Computed values

compound, space group, method, bulk modulus [GPa]
Th₄CuAg₃As₄O₄, "I4̄2m, #121", MACE-MPA-0 (machine-learned potential), 110